A15 Nb3Sb, (221) facet by PBEsol -> work function 3.87 eV
thulium monobismuthide (TmBi) (space group Fm-3m), (100) facet by r2SCAN -> work function 3.99 eV
Ti2W (space group P-3m1), (11-20) facet by r2SCAN -> work function 4.54 eV
Ti6In2O (space group C2/m), (401) facet by r2SCAN -> work function 4.01 eV
MoAlGe (space group F222), (011) surface by r2SCAN -> work function 4.44 eV
Sc2Ti2N3 (space group C2/m), (11-2) facet by r2SCAN -> work function 2.85 eV
TlSn2Se3 (space group Immm), (010) facet by RPBE -> work function 4.48 eV
SrHg2 (space group P6/mmm), (10-11) facet by r²SCAN+rVV10 -> work function 2.98 eV
LaCo3Ga2 (space group P6/mmm), (20-21) facet by r2SCAN -> work function 3.81 eV
Mn3Ga4 (space group C2/m), (010) facet by r2SCAN -> work function 4.40 eV
Hf2Al (space group I4/mcm), (312) facet by r2SCAN -> work function 4.06 eV
B2 TiTc, (221) facet by r2SCAN -> work function 4.04 eV
Hf3PN (space group Cmcm), (130) surface by r2SCAN -> work function 3.53 eV
YTl2 (space group Cmmm), (131) facet by r2SCAN -> work function 3.77 eV
Sr2Pd3Sb2As (space group Immm), (116) surface by r2SCAN -> work function 3.90 eV
PdCdSb (space group F-43m), (110) facet by r2SCAN -> work function 4.61 eV
Fe7Ni3 (space group P4/mmm), (103) facet by r2SCAN -> work function 4.48 eV
LaIr3Ga2 (space group P6/mmm), (21-31) facet by r2SCAN -> work function 4.19 eV
Ti5VRh6 (space group Immm), (123) facet by LDA -> work function 4.63 eV
Sc4HfN5 (space group Immm), (105) facet by PBEsol -> work function 2.64 eV
TaBe (space group Cmcm), (130) facet by PBEsol -> work function 4.75 eV
Th2Hg (space group I4/mcm), (332) facet by r2SCAN -> work function 3.52 eV
Ta2OsB2 (space group P4/mnc), (212) facet by r2SCAN -> work function 4.43 eV
AlB2-type BaGa2, (0001) facet by r2SCAN -> work function 1.38 eV